DFT results

NbWSiC3 (space group P3m1), -1.6% biaxial strain in the (10-10) plane | PET-OMat-S (machine-learned potential) | total energy per atom referenced to zero strain: 6.839 meV/atom | average in-plane stress (tensile positive): -5.506 GPa
RbKCaSnO4 (space group P2/m, no. 10), ε_biax = -1.5% in the (001) plane | PBEsol | total energy per atom referenced to zero strain: 4.367 meV/atom | average in-plane stress (tensile positive): -3.148 GPa
hexagonal close-packed Ru, uniaxially strained by +3% along [11-20] | EAM (force field) | total energy per atom referenced to zero strain: 11.95 meV/atom | longitudinal stress in uniaxial tension (+) or compression (−): 9.543 GPa
ZnAl2Se4 (space group P-42m, no. 111), uniaxially strained by +1.5% along [110] | SevenNet-l3i5 (machine-learned potential) | total energy per atom referenced to zero strain: 1.196 meV/atom | longitudinal stress in uniaxial tension (+) or compression (−): 1.035 GPa
MgTe (space group F-43m, no. 216), uniaxially strained by +0.8% along [001] | PBEsol | total energy per atom referenced to zero strain: 0.135 meV/atom | longitudinal stress in uniaxial tension (+) or compression (−): 0.164 GPa
NbNi2 (space group Cmcm), +0.8% biaxial strain in the (001) plane | HSE06 (remark: doubtful) | total energy per atom referenced to zero strain: 2.240 meV/atom | average in-plane stress (tensile positive): 3.249 GPa
MgCd2S3 (space group P3m1, no. 156), ε_biax = -2% in the (0001) plane | LDA | total energy per atom referenced to zero strain: 5.865 meV/atom | average in-plane stress (tensile positive): -2.038 GPa
Ba2YAg5S6 (space group C2/m), -0.5% biaxial strain in the (010) plane | r2SCAN | total energy per atom referenced to zero strain: 0.383 meV/atom | average in-plane stress (tensile positive): -0.532 GPa
TlInS (space group Cmcm, no. 63), ε_biax = -0.8% in the (001) plane | PET-OMAD-S (machine-learned potential) | total energy per atom referenced to zero strain: 0.859 meV/atom | average in-plane stress (tensile positive): -0.665 GPa
Mg2Ga3AlO8 (space group R3m, no. 160), ε_biax = -1.5% in the (0001) plane | PET-OMAD-S (machine-learned potential) | total energy per atom referenced to zero strain: 5.416 meV/atom | average in-plane stress (tensile positive): -5.764 GPa
CaCuTeF (space group P4/nmm), -1.5% biaxial strain in the (001) plane | SevenNet-0 (machine-learned potential) | total energy per atom referenced to zero strain: 2.356 meV/atom | average in-plane stress (tensile positive): -1.344 GPa
cubic CdTe, uniaxially strained by +4.5% along [110] | r2SCAN+D4 | total energy per atom referenced to zero strain: 8.074 meV/atom | longitudinal stress in uniaxial tension (+) or compression (−): 1.642 GPa